LAK + Boltzmann transport with a constant mean free path run on Li2Sn5 in P4/mbm, r2SCAN structure (remark: the same calculation in r2SCAN missed its lab check) finished: apparent carrier concentration from the magnitude of the mean Hall coefficient at 295 K = 27.4 ×10²² cm⁻³, μ_H/λ at 295 K (mean free path λ in nm) = 0.212 cm²/Vs